Compound  Space group  System  Theory  Result
CN<sub>5</sub>O<sub>2</sub>Rb  #1  Rb-site Ba, 1 in 4  r²SCAN  a-axis length 5.076 Å; lattice parameter b 6.280 Å; unit cell dimension c 9.008 Å; mean dopant–neighbour distance over the 8 closest atoms 2.918 Å; relative change in volume per atom -3.064 %
Cd<sub>4</sub>MgS<sub>8</sub>Zn<sub>3</sub>  #156  S-site Sb (site 5 of 8), 1 in 24  r²SCAN  a-axis length 4.004 Å; unit cell dimension c 26.68 Å; mean dopant–neighbour distance over the 4 closest atoms 2.679 Å; relative change in volume per atom 1.448 %
Ca<sub>5</sub>O<sub>6</sub>Zn  #12  -  HSE06  a-axis length 5.772 Å; lattice parameter b 10.02 Å; unit cell dimension c 5.761 Å; density 3.822 g/cm^3; mean NN distance 2.315 Å; β (conventional cell) 109.3 deg
HKTe  #1  Te-site I (6-fold site), 1 in 12  PBEsol  a-axis length 5.521 Å; lattice parameter b 5.524 Å; unit cell dimension c 6.299 Å; relative change in volume per atom -0.907 %
SnSi3  P3m1  -  r²SCAN  a-axis length 4.027 Å; unit cell dimension c 20.07 Å
beta-CuI  #164  I-site Br, 1 in 18  r2SCAN+D3(BJ)  a-axis length 4.086 Å; unit cell dimension c 7.184 Å; mean dopant–neighbour distance over the 4 closest atoms 2.550 Å; relative change in volume per atom -0.757 %
delta-Al3Ni2  P-3m1  Mn substituting for Al (6-fold site), 1 in 18  r²SCAN  a-axis length 4.009 Å; unit cell dimension c 4.877 Å; mean dopant–neighbour distance over the 6 closest atoms 2.449 Å; relative change in volume per atom 0.460 %
AlC<sub>2</sub>Ta<sub>3</sub>  #194  Ta-site Na (3-fold site), 1 in 24  r²SCAN  a-axis length 3.104 Å; unit cell dimension c 19.17 Å; mean dopant–neighbour distance over the 3 closest atoms 2.341 Å; relative change in volume per atom 0.956 %